## YCoAl in Pnma, #62
r²SCAN results
EFG Vzz (Al): 1.80 ×10²¹ V/m²
asymmetry parameter of the electric field gradient at Al: 0.55
abs(CQ) for Al: 6.37 MHz
highest-frequency Al NQR line: 1.82 MHz

## Ca2Ti6O11N2 in Cm, #8
r²SCAN results
energy offset between the first and second valence bands: 0.09 eV

## Ag4Zn2Al5 in C2/m
r²SCAN results
density of states at the Fermi level: 0.19 per eV per atom

## NaSrGaP2 in C2/m
r2SCAN+rVV10 results
b-axis hole effective mass: 0.20 m_0
hole eff. mass (5° from ab-plane normal): 1.4 m_0
hole effective mass at 5 degrees from the crystallographic a direction: 14 m_0

## Hf4Ni15Sn in P4/mmm
r²SCAN results
volume: 12.6 A^3/atom

## Sr2CuAg3 in Fmmm, #69
r²SCAN results
mean net atomic charge of Sr from Bader analysis: 1.39 e
mean net atomic charge of Cu from Bader analysis: -0.52 e
mean net atomic charge of Ag from Bader analysis: -0.75 e

## Mn3Co3Si2 in R3m
r²SCAN results
volume-normalized absorption cross section of a small nanosphere in water (400–700 nm): 9.5 μm²/μm³
volume-normalized absorption cross section of a small nanosphere in water (700–1350 nm): 4.4 μm²/μm³

## BaPd2GaSn in P4/nmm, #129
r²SCAN results
abs(CQ) for Ga: 14.0 MHz
highest-frequency Ga NQR line: 7.00 MHz
EFG Vzz (Sn): -13.3 ×10²¹ V/m²
asymmetry parameter of the electric field gradient at Sn: 0.00

## In2SiTe in I-42d, #122
r2SCAN+rVV10 results
effective mass of holes in the a–b plane: 0.35 m_0
mh* (∥ c): 0.45 m_0

## Ca8Zn2Ga in C2/m, #12
r²SCAN results
Zn magnetic moment: 0.13 μ_B
Ga magnetic moment: 0.15 μ_B

## RbCuZnSe2 in Cmme, #67
r2SCAN+rVV10 results
Rb 4p electron count per atom (filled states): 6.0
occupied Rb 4p band centre relative to the VBM: -11.34 eV
Cu 3d electron count per atom (filled states): 9.8
occupied Cu 3d band centre relative to the VBM: -1.51 eV
Zn 3d electron count per atom (filled states): 10
occupied Zn 3d band centre relative to the VBM: -6.82 eV

## K6Au2ICl3 in C2/m
r2SCAN+rVV10 results
ΔE_hull: 59 meV per atom
cohesive energy of the solid: 3.00 eV per atom
crystal density: 3.51 g/cm3
formation energy E_f calculated with spin–orbit coupling (SOC): -1.432 eV per atom

## C22H18O8 in P-1, #2
r2SCAN+rVV10 results
C 2p electron count per atom (filled states): 2.7
occupied C 2p band centre relative to the VBM: -4.40 eV
H 1s electron count per atom (filled states): 0.6
occupied H 1s band centre relative to the VBM: -5.68 eV
O 2p electron count per atom (filled states): 4.7
occupied O 2p band centre relative to the VBM: -3.70 eV

## SrAu11Zn in C2/m
r²SCAN results
mean net atomic charge of Sr from Bader analysis: 1.51 e
mean net atomic charge of Au from Bader analysis: -0.20 e
mean net atomic charge of Zn from Bader analysis: 0.66 e

## NaTi5Se8 in C2/m
r²SCAN results
elastic constant C11: 82.6 GPa
elastic constant C12: 21.4 GPa
elastic constant C13: 41.0 GPa
elastic constant C22: 119 GPa
elastic constant C23: 24.7 GPa
elastic constant C33: 82.0 GPa

## Sr2ErCu2GaO7 in Ima2
r2SCAN+U results
volume: 12.9 A^3/atom